crystal & symmetry & system & method & remark & result \\
\hline
Mg4ZnS3Se2 & Cm & - & DFT-r2SCAN & - & cell volume per atom 23.4 Å³/atom \\
Ca4MnHgO6 & C2/m & - & DFT-PBEsol & - & highest Gamma-point phonon wavenumber of the calculated cell 446.0 cm-1; largest local spin magnetic moment μ$_{spin}$ 3.999 μB \\
monoclinic ordered NbTe$_{0.5}$Se$_{0.5}$S & Pm & - & rev-vdW-DF2 & doubtful: it includes the strain energy of another functional's geometry & energy of mixing ΔE$_{mix}$ (reference states: NbSeS and NbTeS, both in space group R3m) -10.91 meV per atom \\
tetragonal ordered Sr$_{0.5}$Ca$_{0.5}$IrSi & P4mm & Ir$_{Si}$ (q = 0) defect (site 2 of 2), 24-atom cell, from the pure elements & vdW-DF-cx & doubtful: it includes the strain energy of another functional's geometry & ΔE$_{f}$ 2.63 eV \\
H$_{2}$Cd$_{2}$O$_{3}$ & - & V$_{H}$ (q = 0) defect in a sheet, 28-atom cell & DFT-r2SCAN & - & out-of-plane distance between the outermost atoms 6.862 Å; average outward displacement of the defect's nearest neighbors 0.144 Å; displacement d$_{max}$ of the most displaced host atom 0.144 Å \\
rhombohedral Hf$_{4}$Zr$_{3}$C$_{7}$ & R-3m & V$_{C}$ (q = 0) defect (site 4 of 4), 42-atom cell, from the pure elements & DFT-PBEsol & - & ΔE$_{f}$ 1.02 eV \\
trigonal Be$_{3}$ZnCd$_{2}$Se$_{3}$Te$_{3}$ & P31m & - & DFT (LDA) & doubtful: it includes the strain energy of another functional's geometry & energy of mixing ΔE$_{mix}$ (reference states: BeCdSeTe and BeZnSeTe, both in space group P3m1) -2.339 meV per atom \\
KZrTe2 & - & (11-20) film, about 8 Å thick (on the ordered crystal's own axes) & DFT-HSE06 & - & WF 3.38 eV \\
tetragonal PoGa$_{2}$Se$_{4}$(100) surface & I4/m & 11.3 Å film & LAK & doubtful: it includes the strain energy of another functional's geometry & surface formation energy 0.28 J m⁻² \\
τ-manganese aluminum & - & Co$_{Mn}$ defect, 1 in 16 & DFT-PBEsol & - & N(E) within ~0.4 eV of E$_{F}$ 0.627 states/eV per atom; degree of spin polarisation around E$_{F}$ -44.65 %; largest local spin magnetic moment μ$_{spin}$ 2.333 μB \\
monoclinic Nb$_{2}$W$_{6}$Mo$_{3}$ & C2/m & - & PET-OMAD-S (machine-learned potential) & without LO-TO splitting & maximum zone-center phonon frequency (no LO-TO splitting) 243 cm-1 \\
monoclinic ordered Ta$_{0.6}$Nb$_{0.4}$W & P2/m & - & DFT-HSE06 & doubtful: it includes the strain energy of another functional's geometry & heat of formation -0.05 eV per atom \\
tetragonal Sc$_{4}$Rh$_{5}$In & P4/mmm & - & DFT-HSE06 & doubtful: it includes the strain energy of another functional's geometry & heat of formation -1.17 eV per atom \\
tetragonal Y$_{2}$ScGe$_{2}$ & P4/mbm & - & vdW-DF3-opt1 & doubtful: it includes the strain energy of another functional's geometry & heat of formation -0.90 eV per atom \\
orthorhombic Sr$_{2}$Au$_{4}$Ge$_{3}$Sb & C222 & Ca$_{Sr}$ defect, 1 in 6 & DFT-HSE06 & - & substitution energy E$_{sub}$ 0.31 eV \\
fluorite-type CoSi2 & Fm-3m & Pt substituting for Si, 1 in 16 & DFT-r2SCAN & - & N(E) within ~0.4 eV of E$_{F}$ 0.348 states/eV per atom \\